Computed values

When AlHfLiPt (F-43m, #216) is calculated with MACE-MPA-0 (machine-learned potential) (remark: without LO-TO splitting), the highest-frequency Γ mode without LO–TO splitting is 432 cm⁻¹.

When IrAgCu3 (Cm) (+1.2% biaxial strain in the (001) plane) is calculated with DFT-PBEsol (remark: without LO-TO splitting), the highest-frequency Γ mode without LO–TO splitting is 249 cm⁻¹.

We ran PET-OMat-S (machine-learned potential) on Cd3MgSe6Zn2 (P3m1, #156) (+2.4% biaxial strain in the (11-20) plane, other dimensions held) (remark: without LO-TO splitting) and found that its highest-frequency Γ mode without LO–TO splitting is 273 cm⁻¹.

We ran DFT-HSE06 on anti-ThCr2Si2-type BiLa2O2 (-0.8% biaxial strain in the (001) plane) (remark: without LO-TO splitting) and found that its highest-frequency Γ mode without LO–TO splitting is 450 cm⁻¹.

We ran DFT-PBEsol on ordered Y2P0.5As0.5Bi (P2/m, #10) (remark: without LO-TO splitting) and found that its highest-frequency Γ mode without LO–TO splitting is 255 cm⁻¹.

When cubic AlPt3 is calculated with MACE-MPA-0 (machine-learned potential) (remark: without LO-TO splitting), the highest-frequency Γ mode without LO–TO splitting is 194 cm⁻¹.

When HfPtSi (Pnma, #62) is calculated with DFT-PBEsol (remark: without LO-TO splitting), the highest-frequency Γ mode without LO–TO splitting is 400 cm⁻¹.

When LaRh2Zn3 (P6/mmm, #191) (-1% uniaxial strain along [1-100]) is calculated with PET-MAD-S 1.6 (machine-learned potential) (remark: without LO-TO splitting), the highest-frequency Γ mode without LO–TO splitting is 236 cm⁻¹.

We ran DFT-r2SCAN on B4Ni (R-3m, #166) (remark: without LO-TO splitting) and found that its highest-frequency Γ mode without LO–TO splitting is 967 cm⁻¹.

When RbNiH (Cmcm) is calculated with DFT-HSE06 (remark: doubtful: the cells may be in different spin or electronic states, so their differences needn't come from the stated change; without LO-TO splitting), the highest-frequency Γ mode without LO–TO splitting is 1417 cm⁻¹.

When ordered Mg0.2Zn0.8Se0.6Te0.4 (R3m, #160) (-1% biaxial strain in the (0001) plane) is calculated with DFT-PBEsol (remark: without LO-TO splitting), the highest-frequency Γ mode without LO–TO splitting is 316 cm⁻¹.

When Al2B2Co3 (Cmmm, #65) is calculated with DFT-r2SCAN (remark: without LO-TO splitting), the highest-frequency Γ mode without LO–TO splitting is 887 cm⁻¹.

We ran rVV10 on BrH2La (R-3m, #166) (remark: without LO-TO splitting) and found that its highest-frequency Γ mode without LO–TO splitting is 1079 cm⁻¹.

When B2GaN2P (I-4m2, #119) (+1.2% biaxial strain in the (001) plane) is calculated with DFT-PBEsol (remark: without LO-TO splitting), the highest-frequency Γ mode without LO–TO splitting is 910 cm⁻¹.

When Ti2ZrC (P63/mmc) is calculated with DFT-HSE06 (remark: without LO-TO splitting), the highest-frequency Γ mode without LO–TO splitting is 633 cm⁻¹.

We ran DFT-r2SCAN on Ag3Bi2K3 (R-3m, #166) (remark: without LO-TO splitting) and found that its highest-frequency Γ mode without LO–TO splitting is 174 cm⁻¹.

When MoPtZr2 (Fm-3m, #225) is calculated with SevenNet-l3i5 (machine-learned potential) (remark: without LO-TO splitting), the highest-frequency Γ mode without LO–TO splitting is 185 cm⁻¹.

We ran PET-OMat-S (machine-learned potential) on Al2La3 (Immm, #71) (on the lattice of La3In2) (remark: without LO-TO splitting) and found that its highest-frequency Γ mode without LO–TO splitting is 237 cm⁻¹.

We ran DFT-PBEsol on CoGeSi (F-43m, #216) (remark: without LO-TO splitting) and found that its highest-frequency Γ mode without LO–TO splitting is 297 cm⁻¹.

When AuTiZr2 (P4/mmm, #123) (-0.8% biaxial strain in the (100) plane) is calculated with PET-OMat-S (machine-learned potential) (remark: without LO-TO splitting), the highest-frequency Γ mode without LO–TO splitting is 248 cm⁻¹.

When Al2LaY (P4/mmm, #123) is calculated with PET-OMat-S (machine-learned potential) (remark: without LO-TO splitting), the highest-frequency Γ mode without LO–TO splitting is 209 cm⁻¹.

When Mg4S4SnTe (R3m, #160) (on the lattice of Cd4SnS4Te) is calculated with DFT-r2SCAN (remark: without LO-TO splitting), the highest-frequency Γ mode without LO–TO splitting is 323 cm⁻¹.

When AgBiO4Zn (I-4, #82) is calculated with MACE-MPA-0 (machine-learned potential) (remark: doubtful: it relaxed to a cell whose proportions differ from the given one's by over 8%; without LO-TO splitting), the highest-frequency Γ mode without LO–TO splitting is 537 cm⁻¹.

We ran DFT-r2SCAN on AgO2Rb (Pmmm, #47) (remark: without LO-TO splitting) and found that its highest-frequency Γ mode without LO–TO splitting is 571 cm⁻¹.

When Ge2Ru (C2/m, #12) (+1% uniaxial strain along [100], other dimensions held) is calculated with PET-MAD-S 1.6 (machine-learned potential) (remark: without LO-TO splitting), the highest-frequency Γ mode without LO–TO splitting is 305 cm⁻¹.

When AuMgZnZr (F-43m, #216) is calculated with PET-OMat-S (machine-learned potential) (remark: without LO-TO splitting), the highest-frequency Γ mode without LO–TO splitting is 236 cm⁻¹.

We ran r2SCAN+D3(BJ) on SeV2 (P4/nmm, #129) (remark: without LO-TO splitting) and found that its highest-frequency Γ mode without LO–TO splitting is 334 cm⁻¹.

When BaFGeSc (P4/nmm, #129) is calculated with DFT-r2SCAN (remark: without LO-TO splitting), the highest-frequency Γ mode without LO–TO splitting is 253 cm⁻¹.

We ran DFT-r2SCAN on ordered Ga1.5Al0.5NP (Cmm2, #35) (remark: without LO-TO splitting) and found that its highest-frequency Γ mode without LO–TO splitting is 554 cm⁻¹.

When BiN2F5 (Immm) is calculated with PET-OMAD-S+D3(BJ) (machine-learned potential) (remark: without LO-TO splitting), the highest-frequency Γ mode without LO–TO splitting is 2382 cm⁻¹.

We ran PBE0 on Cl4K2S (I4/mmm, #139) (remark: without LO-TO splitting) and found that its highest-frequency Γ mode without LO–TO splitting is 271 cm⁻¹.

When BCLa4Pd2Zn2 (I4/mmm, #139) (-2.4% uniaxial strain along [100]) is calculated with DFT-PBEsol (remark: without LO-TO splitting), the highest-frequency Γ mode without LO–TO splitting is 800 cm⁻¹.